Task: estimate the harmonic transition-state theory on optB88-vdW//rev-vdW-DF2 result for CHOH* dissociation to HCO* + H* at the (321) surface of molybdenum (remark: the same calculation in rev-vdW-DF2 missed its lab check on barriers).
Answer: log10(kf/s⁻¹) at 200 °C 9.8, log10(kf/s⁻¹) at 300 °C 10.4, log10(kf/s⁻¹) at 400 °C 10.9 and log₁₀(k_−1/s⁻¹), reverse step, per site with θ = 1 for each reacting adsorbate, T = 300 °C -4.0

Q: What does r2SCAN+rVV10//rev-vdW-DF2 give for Hf3Si2 (P4/mbm) (remark: not checked against measurements)?
A: The harmonic-level free energy change on formation from the elements at 200 °C is -0.849 eV per atom, the harmonic-level free energy change on formation from the elements at 300 °C is -0.845 eV per atom and the harmonic-level free energy change on formation from the elements at 400 °C is -0.841 eV per atom.

Task: estimate the rev-vdW-DF2 result for the reaction N2H4* + Cl* → NH2NH* + HCl* on Ru(0001) precovered with 6.9 Cl per nm² (1.02 nm² cell) (remark: this method missed its lab check on clean surfaces' barriers; an adsorbed state may be short-lived; the barrier may be too high, as the path starts above the reactants' lowest state).
Answer: reverse reaction barrier with respect to separately adsorbed products 0.45 eV

Task: estimate the r2SCAN+rVV10 result for K adatom on suspended single-layer 1H-MoS2 with a single Re_Mo substitution (as adsorbed, periodic sheet model with 81 atoms).
Answer: energy of the highest occupied state referenced to the atom-side vacuum level -3.65 eV and E_LUMO vs. vacuum level on the side with the atom -3.32 eV

Q: What does LAK on r2SCAN geometries give for an In atom (neighbours O at 2.03, 2.05, 2.06 and 2.12 Å; nearest metal In at 3.33 Å; 2.32 Å from the defect) at an O vacancy (charge +2; the missing O was bonded to 4 In; nearest metals In at 2.2 Å, In at 2.3 Å, In at 2.3 Å, In at 2.7 Å and In at 3.6 Å) in amorphous In2O3 (remark: such values missed their lab check, which had only other elements; a learned potential made the glass; includes a lasting rearrangement of the glass)?
A: The indium-115 quadrupolar coupling C_Q is 165 MHz and the asymmetry ηQ of the quadrupole coupling tensor is 0.24.

Task: estimate the HSE06 result for an O vacancy near the interface of amorphous SiO2 on amorphous InGaZnO4 (0.7 Å into the amorphous InGaZnO4 from interface 2, at a site bonded to 1 In + 1 Si + 1 Zn) (remark: one site in one model; a lower structure may be missing; this method missed its lab check).
Answer: effective correlation energy U_eff at charge state +1 -0.50 eV

Task: estimate the DD-r2SCAN result for tellurium at the oxygen position (Te_O) in monoclinic zirconia (P2_1/c, #14) (O site with 4 Zr ligands, mean bond length 2.21 Å, net spin moment 1 μB when the charge is +3 and 0 μB when it is +2, metastable geometry at charge +2) (remark: it has rearranged away from the named sites; one charge is never the lowest (negative U); the host also self-traps holes; such values missed their lab check).
Answer: free-to-bound emission linewidth at 0 K (hole capture in charge state +2) 0.49 eV

Q: What does r2SCAN ΔSCF on r2SCAN+rVV10 geometries give for an In atom (bonded to 3 C, and to O of the surface) of intact adsorbed InEt3 on hydroxylated α-Al2O3(0001), with 15.3 bridging OH per nm² (coverage 0.73 per nm²) (remark: its lab check passed, but had no case like this; its calibration, in a metal, may not carry over)?
A: The In 3d5/2 core ionization energy (relative to the vacuum level of the surface with no adsorbate, calibrated using one experimental peak) is 448.19 eV.

Q: What does DD-PBE0 on HSE06 geometries give for a fluorine–fluorine defect pair (F_O–F_i) in monoclinic IGZO (InGaZnO4) (P2/m, #10) (Ga and Zn ordered in rows, charge +2, spin 1, on the O site with 2 Ga and 2 Zn at a mean 1.99 Å, about C1 symmetry) (remark: the defect's images may have set the spin's place)?
A: The combined contribution of all fluorine atoms to the net spin magnetisation is 0.02 electrons, the combined contribution of all gallium atoms to the net spin magnetisation is -0.03 electrons, the combined contribution of all indium atoms to the net spin magnetisation is -0.01 electrons, the combined contribution of all oxygen atoms to the net spin magnetisation is 2.00 electrons and the combined contribution of all zinc atoms to the net spin magnetisation is 0.01 electrons.

Q: What does r2SCAN give for an O atom (bonded to 2 In, 1 Ga and 1 Zn; 2.89 Å from the defect) at interstitial H (charge -1; as H on metal; nearest metals Zn at 1.7 Å, In at 1.9 Å, In at 3.0 Å, In at 3.3 Å and Ga at 3.4 Å) in In-Ga-Zn oxide (amorphous, 3:1:1 metal atomic ratio) (remark: such values missed their lab check; a learned potential made the glass; usually not the lowest form at this charge)?
A: The ¹⁷O NMR quadrupolar coupling parameter C_Q is 3.10 MHz and the asymmetry ηQ of the quadrupole coupling tensor is 0.74.

Task: estimate the transition-state theory on r2SCAN+rVV10 result for the etch step (*Si)SiH(OH)2 → *SiH + Si(OH)2(g) (Si(OH)2 leaving) on Si(111) with every top Si atom bearing a single H (surface area of 1.15 nm² per cell) (remark: this method missed its lab check on barriers).
Answer: log10 of the barrier-crossing rate constant in s⁻¹ at 25 °C -22.1, log10 of the barrier-crossing rate constant in s⁻¹ at 250 °C -7.1 and log10 of the barrier-crossing rate constant in s⁻¹ at 600 °C 1.0

Q: What does PBE0-D3(BJ)/SMD//B3LYP-D4 give for the aqueous cleavage of the Al-O bond of [Al(OH)3-OSi(OH)3]⁻ (a cluster model of a silicate of Al) by HF with H3O⁺ (with 3 extra waters treated explicitly, 1 mol L⁻¹ preassembled etchant, metal first coordinates the incoming group) (remark: this method missed its lab check; includes the metal's uptake of water; the metal may hold too few waters; forms with a further bridge, which can be much lower, were left out)?
A: The relative Gibbs energy of the pre-reactive complex (25 °C, separated reactants as zero) is -50.1 kJ/mol, the relative Gibbs energy of TS1 (Al-F formation, 25 °C, separated reactants taken as zero) is -15.0 kJ/mol, the ΔG of the first intermediate (bond unbroken, new non-aqua ligand on the metal) vs. separated reactants at 25 °C is -82.3 kJ/mol, the Gibbs free energy of the second intermediate (bond intact, new non-water ligand on the metal) relative to the separated reactants at 25 °C is -47.2 kJ/mol, the Gibbs energy ΔG of the Al–O bond-breaking transition state TS3 at 25 °C referenced to infinitely separated reactants is -33.9 kJ/mol and the Gibbs energy ΔG of the post-reactive complex relative to the reactants at infinite separation (25 °C) is -66.6 kJ/mol.

Task: estimate the RPBE ΔSCF on r2SCAN+rVV10 geometries result for a surface Si atom (bonded to 3 Co and 2 Si, and to Cl and Ti of the adsorbate; 0.1 Å below the adsorbate-free surface's top heavy atom) beside reacted TiCl4 (split into Cl3Ti (on Co and Si) and Cl (on Co and Si)) on clean CoSi2(111) surface with Si–Co–Si trilayer termination (areal coverage of 0.91 per square nanometer) (remark: its lab check passed, but had no case like this; other products may be lower).
Answer: Si 2p3/2 binding energy (referenced to the Fermi level, calibrated to one measured line) 99.63 eV and Si 2p3/2 chemical shift referenced to the substrate's own Si 2p3/2 line 0.14 eV

Q: What does PBEsol on r2SCAN+rVV10 geometries give for paired Sr_Hf and V_O at the 180° DW on (010) in o-HfO2 (Pca2_1) (Pbca-type DW (tetragonal-mode reversal, no polar-layer shift), charge state 0, complex at (0, 0, 0) and (0.25, -0.25, 0.25) of the nonpolar parent, 3-coordinate O site, 53 Å² of DW per complex, DW migration with O crossing the cation plane) (remark: not checked against measurements)?
A: The activation energy for the domain wall to step through the defect (easier direction) is 0.749 eV, the energy barrier for the DW to step through the point defect, hard direction of motion is 0.932 eV, the highest overall energy barrier for domain-wall motion past the defect in the easier direction is 0.916 eV, the Ea for domain-wall motion past the defect (overall, hard direction) is 1.021 eV and the energy barrier for moving the defect-free domain wall over the same wall area is 0.806 eV.

Task: estimate the LC-ωPBE-D3(BJ)/SMD//B3LYP-D4 result for HO2⁻-mediated Ge–Ge bond oxidation of the Ge model cluster GeH2F–GeH3 in water (3 additional explicit water molecules, 1 M etchant, stepwise oxidation) (remark: this method missed its lab check; the change with temperature is unreliable; ωB97M-V's barriers for Ge and SiGe are far above those from measured etch rates).
Answer: common logarithm of the transition-state theory (TST) rate per bond per second in 1 molar etchant at 80 °C -4.5

Q: What does B2GP-PLYP-D3(BJ)//ωB97X-D3(BJ) give for the gas-phase dissociation HfCl(OMe)2 → Hf(OMe)2 + Cl (remark: not checked against measurements)?
A: The bond dissociation energy D_0 is 5.08 eV.

Task: estimate the r2SCAN molecular dynamics result for one impact of a neutral 15 eV He atom on bare W(100) surface (normal incidence, impact parameters 0.53 Å to top-layer W and 1.73 Å to W at depth 1.5 Å, slab at 0 K, depth measured from the topmost host atom, positive inward) (remark: one trajectory, not a mean).
Answer: r(projectile–nearest atom) at t = 0.5 fs 3.51 Å, r(projectile–nearest atom) at t = 2.9 fs 2.87 Å, r(projectile–nearest atom) at t = 5.3 fs 2.24 Å, r(projectile–nearest atom) at t = 7.8 fs 1.61 Å, r(projectile–nearest atom) at t = 10.5 fs 1.14 Å and r(projectile–nearest atom) at t = 11.5 fs 1.17 Å

Task: estimate the LDA result for an α-phase In2Se3 monolayer (ε_biaxial = -4%, optimised from a polar initial guess, 4-coordinated metal side down and 6-coordinated side up) (remark: not checked against measurements; another form is lower than the polar one).
Answer: lattice parameter a 3.825 Å, separation of the two outermost atomic planes 6.91 Å, height of the middle anion above the metals' mean 0.396 Å, P_2D (out of plane, positive upward) -11.38 pC/m, V(top vacuum) − V(bottom vacuum) -1.285 V and mean in-plane 2D stress (positive if tensile) -4.74 N/m

Task: estimate the transition-state theory on HSE06-D3(BJ)//r2SCAN+rVV10 result for bis(ethylcyclopentadienyl)ruthenium adsorbed on a full inhibitor layer of butanethiol (bound by BuSH + OH* → C4H9S* + H2O; 3.3 per nm²), less one molecule per cell, on amorphous HfO2 surface bearing 6.7 OH groups per nm² (A = 1.19 nm², P = 10 Pa) (remark: not checked against measurements; one patch of a glass that a learned potential made; with estimated vibrations).
Answer: log10 of the equilibrium fractional coverage by the intact molecule at 250 °C, ignoring reactions -4.2

Task: estimate the r2SCAN+rVV10 result for PhSH adsorbed on amorphous SiO2 with 4.1 OH per nm² (molecularly adsorbed at 0.69 per nm²) (remark: one small patch, and a learned potential made the glass; the surface is metastable, as it has a lower form).
Answer: Q_Bader(adsorbate), net 0.08 e and vacuum level shift ΔE_vac due to adsorption 0.07 eV

Q: What does ωB97M(2)//PBE0-D3(BJ) give for the gas-phase reaction TiBr4 + H2O → TiBr3(OH) + HBr (remark: not checked against measurements; the barrier from the reactants' complex may be much higher)?
A: The HTS − ΣH(separated reactants) at 298 K, one step is 55.7 kJ/mol.

Q: What does ωB97M-V/SMD//B3LYP-D4 give for water attack on cluster-modeled SiO2 (SiF3-OSi(OH)F2) with Si-O bond rupture in aqueous solution (model with 3 extra explicit waters, reacting associatively in pure water) (remark: this method missed its lab check; no saddle was found, so a constrained structure stands in for it)?
A: The electronic energy of transition state 1 (silicon–oxygen bond formation) referenced to the infinitely separated reactants is -36.7 kJ/mol.

Q: What does LAK + defect scattering theory give for a missing nickel atom (v_Ni) in cubic trinickel silicide (Ni3Si) (Pm-3m, #221) (remark: not checked against measurements)?
A: The specific residual resistivity (dilute limit) is 23.7 μΩ cm per at.%.

Task: estimate the r2SCAN result for an O atom (neighbours Ga at 1.84 Å (which has 4 O), In at 2.08 Å (5 O), In at 2.13 Å (5 O); 2.16 Å from the defect) at an O vacancy (charge +2; the missing O was bonded to 4 In; nearest metals In at 2.3 Å, In at 2.3 Å, In at 2.5 Å, In at 3.0 Å and In at 3.2 Å) in amorphous indium gallium oxide with an atomic In:Ga ratio of 3:1 (remark: such values missed their lab check; a learned potential made the glass; includes a lasting rearrangement of the glass).
Answer: ¹⁷O NMR quadrupolar coupling parameter C_Q 5.99 MHz and asymmetry ηQ of the quadrupole coupling tensor 0.16

Q: What does RPBE//rev-vdW-DF2 give for the surface reaction CH3CH2CH(a) → CH3CH2C(a) + H(a) on the Si termination of TiSi(210) (unit cell axes b < c < a)?
A: The forward activation barrier from the adsorbed reactant is 0.95 eV.

Q: What does HSE06 on r2SCAN geometries give for an O atom (bonded to 5 Zn; to 4 Zn without the defect; 2.64 Å from the defect) at an O vacancy (charge 0; the missing O was bonded to 1 In and 3 Zn; nearest metals Zn at 1.7 Å, In at 1.9 Å, Zn at 1.9 Å, Zn at 2.2 Å and Zn at 3.0 Å) in amorphous In-Zn oxide (In:Zn = 1:3) (remark: such values missed their lab check; a learned potential made the glass; it may ionize in a larger cell)?
A: The ¹⁷O NMR quadrupolar coupling parameter C_Q is -2.93 MHz.

Q: What does RPBE//rev-vdW-DF2 give for atomic Sc adsorbed on Al/Sc-terminated Al3Sc(111) precovered with 12.1 N per nm² (in-plane cell area 1.16 nm²) (remark: the same calculation in rev-vdW-DF2 missed its lab check on clean surfaces; the surface itself rearranges; the layer rearranges into a higher form than its reference, and a lower one may exist; the layer has a lower arrangement that the search missed; may include a further rebuilding of the surface)?
A: The ΔEf (reference: Sc(s)) is -2.17 eV and the adsorption energy relative to that on the clean surface (positive = destabilized) is -2.58 eV.

Task: estimate the r2SCAN+rVV10 result for antipolar orthorhombic (Pbca) ZrO2 with Gd on 12.5% of the cation sites and compensating vacancies on 3.12% of the O sites (stress-free, one quasi-random Zr28Gd4O62 cell).
Answer: Gd effective coordination number 6.8, average bond length of Gd 2.321 Å, Zr effective coordination number 6.6, average bond length of Zr 2.142 Å, O effective coordination number 3.4 and average bond length of O 2.154 Å

Q: What does ωB97M-V/SMD//B3LYP-D4 give for the oxidation of the Ge–H bond in the SiGe cluster model Ge(SiH3)2F–H by HO2⁻ in water (3 additional explicit water molecules, 1 M etchant, stepwise oxidation) (remark: this method missed its lab check)?
A: The electronic complexation energy (reactant complex minus separated reactants) is -38.2 kJ/mol, the ΔE_elec of the intermediate (adduct) vs. separated reactants is -79.5 kJ/mol and the E_elec(PC) rel. to isolated reactants is -456.9 kJ/mol.

Q: What does scalar-relativistic r2SCAN give for an isolated pair of neutral Kr and Cs atoms (lowest electronic state found, relative to the separate atoms) (remark: not checked against measurements)?
A: The two-body interaction energy at 0.3 Å separation is 11430.0 eV, the two-body interaction energy at 0.35 Å separation is 7803.2 eV, the two-body interaction energy at 0.4 Å separation is 5364.2 eV, the two-body interaction energy at 0.45 Å separation is 3812.1 eV, the two-body interaction energy at 0.5 Å separation is 2812.1 eV and the two-body interaction energy at 0.6 Å separation is 1641.9 eV.

Q: What does ωB97M-V//ωB97X-D3(BJ) give for the gas-phase ion-pair dissociation e⁻ + CuCl(OH) → Cu(OH)⁺ + Cl⁻ + e⁻ (remark: not checked against measurements)?
A: The 0 K thermochemical limit for the reaction is 8.73 eV.

Q: What does r2SCAN give for the O–vacancy complex in cubic gold (Au) (Fm-3m, #225) (O adjacent to 3 Au)?
A: The QTAIM atomic charge q(O) is -0.81 e and the volume of the O atom's Bader basin is 11.6 Å3.